Relaxed structures from a DFT study of Al on Si's site next to a vacancy of O in ZrSiO4 (I41/amd)

They can include metastable forms and reference structures, such as a clean host or a free molecule. Learned potentials proposed many of the starting structures, and made any amorphous part.

A periodic cell (AlO119Si29Zr30, charge +2, net moment 1 μB), relaxed in HSE06:
179
Lattice="-9.9233 3.3078 -8.9489 3.3078 9.9233 8.9489 9.9233 -3.3078 -8.9489" pbc="T T T"
O -0.012 1.221 -15.974
Si -0.014 0.005 -14.902
O 1.177 3.309 -14.495
O 1.192 0.016 -13.815
Zr 3.297 0.01 -13.394
Si -0.042 3.326 -13.414
O 3.298 2.103 -13
O 0.013 4.549 -12.357
O -0.065 2.12 -12.324
Zr 0.004 0.019 -11.928
Si 3.311 3.319 -11.932
O 2.087 0.012 -11.5
O 4.517 0.01 -11.506
O 2.101 6.624 -11.506
O 2.104 3.32 -10.851
O 4.529 3.319 -10.868
O -2.1 3.5 -10.801
O -4.638 3.312 -10.711
Si 3.306 0.011 -10.431
Zr 0.034 3.316 -10.419
Si 3.312 6.622 -10.429
Zr -6.677 3.224 -10.305
O 6.609 -1.203 -10.036
O -0.012 1.223 -10.018
O 6.618 1.234 -10.044
O -0.007 5.413 -10.024
O -3.284 1.237 -9.382
O 3.306 1.222 -9.354
O -3.192 5.38 -9.369
O 3.307 5.407 -9.356
O 3.313 7.839 -9.357
Si 6.618 0.02 -8.983
Si -0.002 0.01 -8.94
Zr -3.344 3.288 -8.948
Zr 3.32 3.317 -8.947
Si 0.004 6.625 -8.947
O 5.411 3.369 -8.57
O -7.87 3.293 -8.481
O -1.213 3.294 -8.524
O 1.229 3.293 -8.52
O -5.444 3.292 -8.449
O 1.218 0.005 -7.866
O 5.408 0.03 -7.896
O 7.833 0.024 -7.905
O -1.212 6.623 -7.874
O 1.216 6.605 -7.869
O 5.406 6.593 -7.863
Zr 3.3 -0.005 -7.468
Si 0.001 3.286 -7.46
Si 6.641 3.391 -7.535
Si -6.659 3.312 -7.397
Zr -3.311 6.602 -7.45
Zr 3.313 6.615 -7.449
O -3.321 2.08 -7.035
O 3.38 2.078 -7.01
O -3.328 4.518 -7.039
O 3.308 4.516 -7.028
O 3.288 8.71 -7.023
O 6.655 2.162 -6.492
O 0.006 2.079 -6.375
O 0.007 4.501 -6.386
O 6.653 4.564 -6.413
O -0.004 8.712 -6.378
O -6.661 4.533 -6.345
O 6.623 -2.064 -6.22
Zr 6.625 0.132 -6.074
Si -3.328 3.3 -5.97
Si 3.343 3.305 -5.951
Zr -6.632 6.621 -5.959
Zr 0.003 6.569 -5.999
Zr 6.619 6.648 -5.95
O -4.527 6.622 -5.562
O -2.088 6.606 -5.559
O 4.58 -0.162 -5.535
O 8.654 -0.016 -5.532
O 2.118 0.052 -5.52
O 2.089 6.612 -5.541
O 4.524 6.627 -5.54
O -4.539 3.302 -4.891
O -2.106 3.3 -4.901
O 2.119 3.269 -4.87
O 8.746 3.318 -4.937
O 4.553 3.362 -4.864
O -2.087 9.917 -4.897
O 2.072 9.92 -4.882
Zr 6.709 3.349 -4.601
Si 3.344 -0.082 -4.494
Zr -0.029 3.278 -4.492
Si -3.31 6.609 -4.492
Si 3.308 6.637 -4.474
Zr -0.004 9.739 -4.47
O 6.535 1.221 -4.263
O 0.021 5.357 -4.072
O -6.62 7.836 -4.063
O 0.007 7.769 -4.069
O -0.016 1.206 -4.048
O 6.587 5.379 -4.03
O 6.629 7.824 -4.036
O 3.657 1.191 -3.459
O -3.312 1.211 -3.394
O -3.314 5.396 -3.422
O 3.32 5.413 -3.396
O 9.927 5.399 -3.393
O -3.293 7.827 -3.419
O 3.295 7.842 -3.392
Al 5.437 1.184 -2.966
Zr -3.319 3.305 -2.998
Zr 9.96 3.316 -2.989
Zr 3.221 3.39 -2.985
Si 0.015 6.548 -2.986
Si 6.62 6.61 -2.968
Zr -3.326 9.907 -2.985
O -1.222 3.299 -2.574
O 1.203 3.287 -2.572
O 7.848 3.343 -2.615
O -5.397 9.918 -2.557
O -1.202 9.99 -2.616
O 1.187 9.989 -2.619
O 5.449 2.958 -2.529
O 1.213 0.036 -1.913
O -1.204 6.59 -1.937
O 1.233 6.591 -1.923
O 5.4 6.621 -1.903
O 7.832 6.603 -1.886
Si -0.019 3.3 -1.49
Si 6.712 3.288 -1.48
Zr -3.303 6.618 -1.532
Zr 3.322 6.643 -1.476
Zr 9.917 6.628 -1.471
Si -0.004 9.961 -1.511
O 3.261 2.082 -1.11
O 3.342 4.506 -1.098
O 9.926 4.543 -1.054
O -3.281 8.705 -1.092
O 3.295 8.724 -1.074
O -3.328 11.107 -1.049
O 6.583 4.516 -0.459
O 0.002 8.726 -0.465
O -0.007 2.093 -0.41
O 0.009 4.524 -0.433
O 6.613 8.716 -0.409
Si 3.309 3.285 -0.015
Zr 0.017 6.624 -0.026
Zr 6.618 6.625 0.009
Zr 13.191 6.621 0.025
Si -3.303 9.889 0.015
O 2.108 6.619 0.408
O 4.529 6.62 0.413
O -2.067 6.674 0.362
O 8.703 6.69 0.477
O 11.121 6.686 0.473
O 4.53 3.263 1.049
O 2.097 3.311 1.065
O -2.083 9.932 1.076
O 2.095 9.924 1.084
Zr 0.014 3.306 1.488
Si 3.318 6.617 1.492
Zr 0.006 9.924 1.491
Si 9.914 6.687 1.561
O 0.014 5.399 1.889
O 6.621 5.394 1.895
O 0.033 7.833 1.878
O 6.586 7.83 1.915
O 3.315 5.397 2.556
O 3.326 7.831 2.567
O -3.354 12.019 2.614
Si 0.049 6.62 2.951
Si 6.616 6.604 2.977
Zr 3.299 9.914 2.996
O -1.217 9.909 3.408
O 1.215 9.918 3.404
O 1.243 6.627 4.044
O 5.409 6.601 4.06
Zr 3.32 6.614 4.475
Si 0 9.92 4.481
O 3.313 8.706 4.903
O 6.563 8.697 5.578
Si 3.293 9.918 5.979
O 2.084 9.913 7.063

A periodic cell (AlO119Si29Zr30, charge +2, net moment 1 μB), relaxed in HSE06:
179
Lattice="-9.9233 3.3078 -8.9489 3.3078 9.9233 8.9489 9.9233 -3.3078 -8.9489" pbc="T T T"
O -0.012 1.222 -15.972
Si -0.018 0.005 -14.9
O 1.183 3.325 -14.502
O 1.192 0.008 -13.818
Zr 3.294 0.009 -13.394
Si -0.033 3.32 -13.423
O 3.309 2.103 -13.004
O -0.013 4.537 -12.353
O -0.018 2.111 -12.342
Zr 0.004 0.021 -11.922
Si 3.335 3.319 -11.939
O 2.091 0.005 -11.504
O 4.518 0.011 -11.503
O 2.103 6.625 -11.511
O 2.13 3.324 -10.856
O 4.546 3.318 -10.867
O -4.617 3.342 -10.723
O -2.016 3.317 -10.624
Si 3.306 0.012 -10.431
Zr 0.07 3.319 -10.449
Si 3.312 6.623 -10.43
Zr -6.68 3.224 -10.309
O 6.608 -1.201 -10.031
O 0.027 1.218 -10.022
O 6.617 1.234 -10.04
O 0.029 5.423 -10.03
O 3.305 1.224 -9.354
O 3.308 5.408 -9.356
O 3.309 7.841 -9.358
O -3.347 1.211 -9.346
O -3.246 5.403 -9.34
Si 6.615 0.02 -8.977
Si 0.002 0.012 -8.942
Zr -3.373 3.29 -8.945
Zr 3.325 3.319 -8.946
Si 0.009 6.628 -8.95
O 5.411 3.363 -8.561
O -7.879 3.291 -8.486
O -5.461 3.291 -8.457
O -1.235 3.299 -8.546
O 1.224 3.298 -8.53
O 1.217 -0.001 -7.862
O 5.407 0.032 -7.889
O 7.83 0.024 -7.898
O -1.213 6.622 -7.882
O 1.216 6.614 -7.865
O 5.399 6.595 -7.864
Zr 3.297 -0.003 -7.469
Si -0.01 3.289 -7.48
Si 6.64 3.385 -7.524
Zr -3.315 6.603 -7.453
Si -6.673 3.311 -7.398
Zr 3.311 6.617 -7.448
O -3.332 2.081 -7.03
O 3.372 2.079 -7.011
O -3.338 4.519 -7.033
O 3.309 4.516 -7.027
O 3.281 8.711 -7.022
O 6.652 2.158 -6.474
O -0.008 2.083 -6.392
O -0.01 4.503 -6.402
O 6.647 4.559 -6.404
O -0.007 8.715 -6.375
O -6.667 4.533 -6.349
O 6.621 -2.062 -6.216
Zr 6.628 0.128 -6.064
Si -3.335 3.301 -5.967
Si 3.339 3.305 -5.951
Zr -6.627 6.624 -5.963
Zr 0 6.572 -6.003
Zr 6.617 6.646 -5.949
O -4.525 6.623 -5.561
O -2.086 6.607 -5.561
O 4.582 -0.148 -5.522
O 2.113 0.047 -5.522
O 8.657 -0.026 -5.53
O 2.086 6.612 -5.54
O 4.522 6.628 -5.539
O -4.544 3.302 -4.886
O -2.11 3.299 -4.901
O 2.111 3.277 -4.875
O 4.55 3.348 -4.862
O 8.744 3.318 -4.929
O -2.087 9.919 -4.894
O 2.07 9.925 -4.877
Zr 6.711 3.353 -4.587
Si 3.335 -0.085 -4.494
Zr -0.037 3.28 -4.501
Si -3.306 6.609 -4.492
Si 3.305 6.641 -4.475
Zr -0.003 9.739 -4.46
O 6.561 1.207 -4.224
O -0.016 1.21 -4.054
O 0.018 5.356 -4.077
O -6.607 7.838 -4.065
O 0.009 7.769 -4.065
O 6.588 5.378 -4.023
O 6.629 7.823 -4.038
O 3.629 1.196 -3.46
O -3.313 1.211 -3.392
O -3.309 5.396 -3.421
O 3.32 5.416 -3.398
O 9.925 5.399 -3.391
O -3.288 7.827 -3.419
O 3.292 7.844 -3.391
Al 5.394 1.212 -2.986
Zr -3.322 3.306 -2.996
Zr 9.958 3.319 -2.981
Zr 3.208 3.402 -2.985
Si 0.017 6.545 -2.986
Si 6.62 6.613 -2.965
Zr -3.325 9.903 -2.984
O -1.226 3.299 -2.576
O 1.197 3.29 -2.573
O 7.843 3.33 -2.599
O -5.396 9.921 -2.555
O -1.203 9.984 -2.614
O 1.185 9.999 -2.605
O 5.439 2.976 -2.535
O 1.214 0.039 -1.916
O -1.202 6.585 -1.936
O 1.234 6.582 -1.925
O 5.398 6.627 -1.903
O 7.831 6.61 -1.885
Si -0.026 3.3 -1.491
Si 6.698 3.29 -1.469
Zr -3.295 6.616 -1.528
Zr 3.321 6.647 -1.475
Zr 9.915 6.632 -1.47
Si -0.011 9.961 -1.5
O 3.262 2.083 -1.11
O 3.337 4.509 -1.098
O 9.926 4.549 -1.054
O -3.283 8.704 -1.089
O 3.291 8.722 -1.072
O -3.323 11.109 -1.046
O 6.581 4.532 -0.462
O 0.006 8.712 -0.467
O -0.013 2.093 -0.412
O 0.003 4.522 -0.432
O 6.612 8.72 -0.406
Si 3.306 3.287 -0.015
Zr 0.017 6.622 -0.023
Zr 6.617 6.628 0.011
Zr 13.185 6.621 0.025
Si -3.307 9.888 0.018
O 2.106 6.617 0.409
O 4.528 6.626 0.416
O -2.068 6.669 0.371
O 8.701 6.694 0.48
O 11.118 6.689 0.476
O 2.091 3.31 1.06
O 4.52 3.276 1.056
O -2.095 9.916 1.088
O 2.092 9.932 1.076
Zr 0.013 3.307 1.485
Si 3.315 6.619 1.492
Zr -0.002 9.924 1.49
Si 9.911 6.689 1.564
O 0.007 5.397 1.893
O 6.62 5.399 1.896
O 0.032 7.831 1.883
O 6.589 7.835 1.921
O 3.314 5.4 2.558
O 3.319 7.833 2.568
O -3.357 12.018 2.611
Si 0.046 6.618 2.956
Si 6.617 6.607 2.979
Zr 3.292 9.916 2.99
O -1.221 9.908 3.412
O 1.212 9.92 3.404
O 1.238 6.617 4.05
O 5.409 6.605 4.062
Zr 3.319 6.617 4.475
Si -0.002 9.92 4.482
O 3.311 8.709 4.901
O 6.567 8.699 5.583
Si 3.293 9.922 5.976
O 2.083 9.918 7.061

A periodic cell (AlO119Si29Zr30, charge +1), relaxed in HSE06:
179
Lattice="-9.9233 3.3078 -8.9489 3.3078 9.9233 8.9489 9.9233 -3.3078 -8.9489" pbc="T T T"
Zr 0.004 0 -17.887
O 0.006 1.217 -15.973
O 1.177 3.326 -14.504
O 1.206 -0.008 -13.83
Zr 3.305 0.015 -13.417
Si -0.036 3.3 -13.418
O 3.29 2.104 -13.009
O 0.016 2.078 -12.358
O -0.051 4.527 -12.361
Zr 0.018 0.003 -11.927
Si 3.291 3.317 -11.932
O 2.099 -0.004 -11.51
O 4.529 0.012 -11.517
Al -3.313 4.122 -11.479
O 2.084 6.623 -11.516
O 2.085 3.319 -10.857
O 4.518 3.316 -10.876
O -4.588 3.195 -10.8
O -2.037 3.192 -10.807
Si 3.316 0.002 -10.441
Zr -6.584 3.3 -10.418
Zr -0.045 3.288 -10.424
Si 3.296 6.621 -10.439
O 6.61 -1.202 -10.031
O 0.006 1.19 -10.019
O 6.617 1.234 -10.038
O -0.026 5.409 -10.039
O -3.307 5.207 -9.836
O 3.309 1.213 -9.366
O 3.296 5.408 -9.367
O 3.289 7.832 -9.361
O -3.303 1.159 -9.327
Si 6.616 0.02 -8.975
Zr 3.289 3.314 -8.968
Si -0.025 6.61 -8.955
Zr -3.315 3.184 -8.93
O 5.392 3.362 -8.569
O -7.84 3.314 -8.514
O -5.401 3.303 -8.479
O -1.226 3.281 -8.487
O 1.211 3.29 -8.527
O 1.22 -0.019 -7.872
O 5.407 0.027 -7.888
O 7.827 0.027 -7.89
O -1.251 6.568 -7.884
O 1.187 6.605 -7.873
O 5.398 6.625 -7.876
Zr 3.3 0.006 -7.459
Si 6.614 3.389 -7.52
Zr 3.306 6.616 -7.464
Si -6.632 3.32 -7.439
Si 0.006 3.279 -7.449
Zr -3.316 6.656 -7.38
O -3.308 4.543 -7.098
O 3.283 4.525 -7.053
O -3.311 2.086 -7.019
O 3.323 2.089 -7.047
O 3.297 8.707 -7.035
O 6.615 2.158 -6.471
O 0.015 2.07 -6.369
O -6.639 4.537 -6.369
O 0.011 4.5 -6.383
O 6.615 4.569 -6.414
O -0.011 8.709 -6.379
O 6.616 -2.062 -6.213
Zr 6.616 0.153 -6.047
Si -3.31 3.339 -5.987
Si 3.299 3.31 -5.981
Zr -6.642 6.617 -5.957
Zr 0.01 6.559 -5.995
Zr 6.617 6.653 -5.96
Si 3.302 9.919 -5.959
O 2.085 6.615 -5.551
O 4.519 6.622 -5.552
O 4.578 -0.052 -5.523
O 8.651 -0.057 -5.525
O 2.127 0.017 -5.55
O -4.521 6.639 -5.54
O -2.093 6.629 -5.54
O -4.524 3.349 -4.911
O -2.095 3.336 -4.912
O 2.092 3.296 -4.896
O 4.523 3.326 -4.927
O 8.71 3.323 -4.928
O -2.08 9.929 -4.884
O 2.078 9.91 -4.888
Zr 6.615 3.361 -4.557
Si 3.34 -0.002 -4.468
Zr -0.001 3.272 -4.476
Si -3.308 6.631 -4.461
Si 3.306 6.616 -4.479
Zr 0.002 9.735 -4.463
O 6.614 1.244 -4.181
O 0.006 5.361 -4.073
O 6.624 5.431 -4.075
O -6.632 7.835 -4.065
O 0.005 7.765 -4.065
O -0.009 1.197 -4.047
O 6.635 7.85 -4.035
O -3.312 1.221 -3.4
O 3.356 1.222 -3.408
O -3.311 5.411 -3.406
O 3.305 5.399 -3.408
O 9.931 5.404 -3.389
O -3.295 7.848 -3.398
O 3.302 7.828 -3.4
Zr -3.308 3.314 -3
Zr 3.295 3.307 -2.999
Zr 9.934 3.312 -2.999
Si 0.006 6.544 -2.979
Si 6.631 6.625 -2.977
Zr -3.326 9.947 -2.971
O -1.218 3.294 -2.569
O 1.214 3.293 -2.567
O 5.404 3.365 -2.633
O 7.829 3.37 -2.633
O -5.41 9.921 -2.562
O -1.191 9.964 -2.606
O 1.196 9.956 -2.607
O 1.208 -0.001 -1.898
O -1.213 6.584 -1.928
O 1.224 6.581 -1.92
O 5.417 6.597 -1.901
O 7.835 6.593 -1.882
Si 6.617 3.375 -1.559
Si -0.002 3.296 -1.495
Zr -3.315 6.632 -1.512
Zr 3.318 6.605 -1.497
Zr 9.932 6.627 -1.464
Si 0.003 9.92 -1.503
O 3.326 2.096 -1.082
O 3.328 4.52 -1.074
O -3.29 8.722 -1.081
O 3.301 8.693 -1.074
O -3.318 11.136 -1.071
O 9.9 4.54 -1.05
O 0.006 8.682 -0.461
O -0.002 2.092 -0.408
O 6.622 4.449 -0.371
O 0.004 4.514 -0.426
O 6.625 8.706 -0.418
Si 3.327 3.302 -0.003
Zr 0.01 6.603 -0.015
Zr 6.624 6.632 0.012
Si -3.306 9.928 0.006
Si 3.308 9.904 0.006
O 2.104 6.606 0.411
O 4.54 6.61 0.42
O -2.086 6.664 0.38
O 8.708 6.686 0.481
O 11.13 6.689 0.476
O 2.11 3.31 1.074
O 4.555 3.274 1.062
O -2.09 9.934 1.079
O 2.097 9.906 1.084
Zr 0.01 3.295 1.484
Si 3.317 6.609 1.487
Zr 0.006 9.895 1.509
Si 9.923 6.689 1.563
O -0.013 5.386 1.898
O 6.625 5.414 1.927
O 0.02 7.816 1.887
O 6.61 7.839 1.915
O 3.321 5.391 2.557
O 3.317 7.82 2.567
O -3.326 12.032 2.589
Si 0.009 6.605 2.966
Si 6.621 6.636 2.998
Zr 3.318 9.907 2.996
O -1.207 9.916 3.403
O 1.22 9.911 3.407
O 1.219 6.605 4.046
O 5.405 6.618 4.065
Zr 3.309 6.613 4.472
Si 0.005 9.923 4.483
O 3.31 8.7 4.898
O 6.596 8.701 5.542
Si 3.306 9.909 5.983
O 2.084 9.915 7.058

A periodic cell (AlO119Si29Zr30, net moment 1 μB), relaxed in HSE06:
179
Lattice="-9.9233 3.3078 -8.9489 3.3078 9.9233 8.9489 9.9233 -3.3078 -8.9489" pbc="T T T"
O 0.007 1.217 -15.983
Si -0.003 0.001 -14.911
O 1.2 3.318 -14.499
O 1.207 -0.003 -13.832
Zr 3.307 0 -13.417
Si -0.014 3.304 -13.422
O 3.3 2.095 -13.005
O -0.005 2.087 -12.352
O -0.021 4.525 -12.357
Zr 0.009 0.006 -11.927
Al -3.31 3.279 -11.944
Si 3.297 3.311 -11.932
O 2.095 -0.004 -11.513
O 4.525 0.003 -11.514
O 2.086 6.62 -11.516
O 2.09 3.312 -10.856
O 4.521 3.314 -10.871
O -4.572 3.263 -10.781
O -2.048 3.264 -10.782
Si 3.311 0 -10.439
Zr -6.59 3.309 -10.415
Zr -0.031 3.307 -10.418
Si 3.299 6.619 -10.439
O 6.616 -1.204 -10.038
O 0.01 1.206 -10.018
O 6.616 1.232 -10.039
O 0.005 5.41 -10.022
O 3.306 1.215 -9.368
O -3.308 5.403 -9.364
O 3.301 5.405 -9.367
O 3.298 7.832 -9.363
O -3.308 1.2 -9.346
Si 6.615 0.015 -8.976
Zr -3.31 3.301 -8.965
Zr 3.299 3.311 -8.96
Zr -9.919 3.309 -8.945
Si 0 6.622 -8.948
O 5.397 3.351 -8.559
O -7.84 3.309 -8.514
O -5.406 3.313 -8.489
O -1.213 3.307 -8.492
O 1.22 3.302 -8.519
O 1.216 -0.009 -7.872
O 5.399 0.011 -7.902
O 7.832 0.013 -7.902
O -1.213 6.613 -7.871
O 1.213 6.618 -7.87
O 5.398 6.614 -7.875
Zr 3.299 -0.004 -7.46
Si 6.614 3.363 -7.495
Zr -3.311 6.608 -7.463
Zr 3.31 6.615 -7.456
Si -6.628 3.311 -7.438
Si 0.01 3.3 -7.443
O -3.307 2.087 -7.032
O 3.323 2.088 -7.04
O -3.306 4.53 -7.032
O 3.302 4.523 -7.041
O 3.3 8.708 -7.033
O 6.615 2.129 -6.456
O 0.014 2.085 -6.369
O -6.634 4.527 -6.367
O 0.016 4.517 -6.372
O 6.614 4.544 -6.39
O 0 8.721 -6.378
O 6.615 -2.071 -6.29
Zr 6.615 0.086 -6.044
Si -3.307 3.309 -5.97
Si 3.31 3.306 -5.97
Zr -6.621 6.617 -5.961
Zr 0.001 6.596 -5.979
Zr 6.617 6.621 -5.954
O -4.524 6.624 -5.551
O -2.087 6.623 -5.55
O 2.103 0.007 -5.548
O 4.541 -0.044 -5.546
O 8.687 -0.043 -5.545
O 2.089 6.617 -5.545
O 4.521 6.618 -5.546
O -4.522 3.309 -4.893
O -2.091 3.307 -4.893
O 2.098 3.301 -4.891
O 4.528 3.31 -4.902
O 8.705 3.314 -4.905
O -2.088 9.93 -4.895
O 2.083 9.93 -4.891
Si 3.319 -0.003 -4.473
Zr 0.005 3.296 -4.469
Zr 6.616 3.281 -4.496
Si -3.307 6.623 -4.483
Si 3.306 6.615 -4.473
Zr -0.002 9.843 -4.478
O 6.614 1.181 -4.209
O 0.003 5.392 -4.062
O 6.62 5.393 -4.051
O -6.624 7.832 -4.06
O 0.004 7.817 -4.056
O -0.004 1.209 -4.048
O 6.622 7.827 -4.046
O -3.308 1.213 -3.399
O 3.326 1.215 -3.407
O -3.308 5.407 -3.412
O 3.312 5.399 -3.401
O 9.92 5.398 -3.395
O -3.3 7.84 -3.408
O 3.3 7.832 -3.4
Zr -3.306 3.311 -2.997
Zr 3.313 3.3 -2.985
Zr 9.918 3.304 -2.986
Si 0.004 6.593 -2.981
Si 6.621 6.606 -2.978
Zr -3.322 9.937 -2.98
O -1.213 3.308 -2.565
O 1.217 3.306 -2.566
O 5.405 3.281 -2.576
O 7.828 3.281 -2.576
O -5.408 9.924 -2.565
O -1.204 9.972 -2.59
O 1.202 9.97 -2.589
O 1.211 -0.002 -1.901
O -1.214 6.608 -1.921
O 1.22 6.607 -1.914
O 5.404 6.614 -1.907
O 7.834 6.612 -1.897
Si 0.003 3.308 -1.492
Si 6.616 3.299 -1.498
Zr -3.312 6.63 -1.512
Zr 3.314 6.612 -1.493
Zr 9.924 6.623 -1.481
Si -0.001 9.938 -1.495
O 3.301 2.098 -1.071
O 3.315 4.525 -1.074
O 9.916 4.537 -1.062
O -3.297 8.721 -1.085
O 3.296 8.705 -1.075
O -3.321 11.139 -1.07
O 0.003 2.096 -0.414
O 0.005 4.526 -0.422
O 6.619 4.521 -0.429
O 0.003 8.704 -0.447
O 6.614 8.708 -0.417
Si 3.308 3.311 0.001
Zr 0.002 6.618 -0.008
Zr 6.617 6.613 0.004
Si -3.309 9.927 0.003
Si 3.307 9.917 0.004
O 2.093 6.614 0.417
O 4.524 6.617 0.418
O -2.091 6.656 0.391
O 8.711 6.663 0.449
O 11.136 6.663 0.448
O 2.092 3.314 1.075
O 4.52 3.309 1.077
O -2.094 9.925 1.076
O 2.094 9.919 1.08
Zr 0.007 3.304 1.489
Si 3.308 6.616 1.491
Si 9.924 6.661 1.527
Zr 0 9.927 1.494
O -0.015 5.397 1.906
O 6.619 5.4 1.907
O 0.004 7.829 1.897
O 6.606 7.83 1.91
O 3.306 5.401 2.564
O 3.31 7.829 2.567
O -3.323 12.019 2.584
Si -0.002 6.617 2.975
Si 6.614 6.615 2.983
Zr 3.309 9.919 2.992
O -1.213 9.921 3.403
O 1.217 9.917 3.406
O 1.212 6.615 4.051
O 5.401 6.612 4.058
Zr 3.302 6.615 4.473
Si 0.001 9.919 4.479
O 3.308 8.706 4.897
O 6.617 8.703 5.544
Si 3.307 9.918 5.977
O 2.087 9.919 7.049

A periodic cell (AlO119Si29Zr30, charge +2, net moment 1 μB), relaxed in DD-r2SCAN (25.7% exact exchange):
179
Lattice="-9.8774 3.2925 -8.9279 3.2925 9.8774 8.9279 9.8774 -3.2925 -8.9279" pbc="T T T"
O -0.013 1.216 -15.932
Si -0.015 0.005 -14.867
O 1.173 3.294 -14.457
O 1.186 0.015 -13.789
Zr 3.28 0.01 -13.363
Si -0.041 3.31 -13.383
O 3.282 2.092 -12.963
O -0.059 2.108 -12.301
O 0.013 4.529 -12.333
Zr 0.003 0.018 -11.899
Si 3.295 3.304 -11.904
O 2.075 0.012 -11.467
O 4.496 0.01 -11.474
O 2.088 6.593 -11.474
O 2.093 3.305 -10.83
O 4.508 3.304 -10.847
O -2.093 3.475 -10.792
O -4.619 3.293 -10.69
Si 3.29 0.011 -10.406
Zr 0.036 3.301 -10.395
Si 3.295 6.591 -10.405
Zr -6.651 3.209 -10.282
O 6.577 -1.198 -10.007
O -0.014 1.219 -9.989
O 6.585 1.229 -10.014
O -0.012 5.387 -9.996
O -3.268 1.231 -9.363
O -3.178 5.355 -9.353
O 3.29 1.218 -9.337
O 3.29 5.382 -9.338
O 3.297 7.805 -9.34
Si 6.585 0.019 -8.961
Si -0.003 0.01 -8.919
Zr -3.331 3.274 -8.927
Zr 3.304 3.302 -8.925
Si 0.001 6.595 -8.926
O -7.837 3.277 -8.457
O -1.211 3.28 -8.501
O 1.223 3.278 -8.495
O 5.384 3.355 -8.544
O -5.418 3.279 -8.424
O 1.212 0.006 -7.854
O 5.38 0.028 -7.882
O 7.797 0.022 -7.89
O -1.21 6.595 -7.86
O 1.209 6.575 -7.857
O 5.378 6.561 -7.85
Zr 3.283 -0.005 -7.45
Si 6.609 3.375 -7.516
Si -6.63 3.298 -7.38
Si -0.002 3.272 -7.444
Zr -3.297 6.571 -7.433
Zr 3.296 6.584 -7.432
O -3.307 2.07 -7.013
O 3.365 2.068 -6.988
O -3.313 4.499 -7.017
O 3.29 4.496 -7.005
O 3.271 8.668 -7.001
O 6.622 2.151 -6.481
O 0.004 2.069 -6.367
O 0.005 4.482 -6.377
O 6.621 4.544 -6.402
O -0.006 8.673 -6.366
O -6.633 4.514 -6.336
O 6.591 -2.052 -6.213
Zr 6.593 0.129 -6.057
Si -3.314 3.286 -5.956
Zr 0.001 6.541 -5.984
Si 3.326 3.29 -5.936
Zr -6.602 6.591 -5.945
Zr 6.586 6.618 -5.936
O 4.556 -0.164 -5.515
O 8.614 -0.018 -5.514
O 2.104 0.056 -5.501
O -4.508 6.592 -5.544
O -2.078 6.576 -5.54
O 2.076 6.582 -5.523
O 4.502 6.597 -5.522
O -4.521 3.287 -4.886
O -2.096 3.285 -4.895
O 2.107 3.251 -4.863
O 4.532 3.346 -4.858
O 8.705 3.303 -4.929
O -2.078 9.875 -4.89
O 2.06 9.877 -4.876
Zr 6.676 3.334 -4.589
Si 3.324 -0.08 -4.482
Zr -0.03 3.264 -4.482
Si -3.296 6.579 -4.481
Si 3.29 6.606 -4.464
Zr -0.005 9.701 -4.458
O 6.504 1.215 -4.249
O 0.019 5.333 -4.058
O 0.005 7.737 -4.053
O -0.021 1.203 -4.034
O 6.553 5.354 -4.014
O -6.591 7.801 -4.048
O 6.597 7.789 -4.022
O 3.641 1.187 -3.454
O -3.299 1.207 -3.392
O -3.3 5.371 -3.418
O 3.303 5.387 -3.393
O 9.879 5.374 -3.39
O -3.278 7.793 -3.416
O 3.278 7.807 -3.389
Al 5.412 1.175 -2.958
Zr -3.305 3.29 -2.991
Zr 9.912 3.301 -2.983
Zr 3.208 3.372 -2.978
Si 0.014 6.52 -2.979
Si 6.587 6.581 -2.961
Zr -3.312 9.861 -2.977
O -1.219 3.285 -2.563
O 1.197 3.272 -2.561
O 7.809 3.328 -2.605
O -1.199 9.947 -2.604
O 1.181 9.945 -2.607
O 5.42 2.941 -2.52
O -5.373 9.871 -2.546
O 1.205 0.039 -1.914
O -1.201 6.559 -1.937
O 1.226 6.56 -1.924
O 5.371 6.594 -1.904
O 7.794 6.573 -1.887
Si -0.021 3.285 -1.487
Si 6.676 3.274 -1.477
Zr -3.288 6.587 -1.528
Zr 3.304 6.612 -1.473
Zr 9.869 6.598 -1.468
Si -0.006 9.916 -1.507
O 3.245 2.07 -1.101
O 3.328 4.485 -1.092
O -3.266 8.663 -1.084
O 3.277 8.683 -1.067
O 9.878 4.523 -1.048
O -3.316 11.056 -1.042
O 6.548 4.498 -0.464
O 0.001 8.684 -0.47
O -0.009 2.083 -0.415
O 0.007 4.505 -0.437
O 6.582 8.675 -0.413
Si 3.293 3.269 -0.015
Zr 0.015 6.593 -0.026
Zr 6.585 6.594 0.008
Zr 13.128 6.591 0.025
Si -3.29 9.843 0.015
O -2.058 6.643 0.367
O 2.096 6.587 0.412
O 4.507 6.59 0.417
O 8.659 6.659 0.481
O 11.068 6.655 0.477
O 4.509 3.247 1.041
O 2.085 3.296 1.057
O -2.074 9.886 1.069
O 2.083 9.878 1.076
Zr 0.012 3.291 1.484
Si 3.301 6.586 1.488
Zr 0.005 9.879 1.488
Si 9.866 6.655 1.556
O 0.012 5.373 1.891
O 6.589 5.369 1.896
O 0.032 7.798 1.879
O 6.552 7.795 1.916
O 3.299 5.371 2.545
O 3.31 7.796 2.556
O -3.34 11.963 2.601
Si 0.048 6.59 2.945
Si 6.584 6.574 2.97
Zr 3.282 9.869 2.988
O -1.215 9.862 3.405
O 1.208 9.873 3.401
O 1.237 6.596 4.03
O 5.381 6.57 4.046
Zr 3.303 6.584 4.465
Si -0.002 9.874 4.47
O 3.296 8.665 4.896
O 6.525 8.658 5.562
Si 3.275 9.873 5.965
O 2.07 9.867 7.041
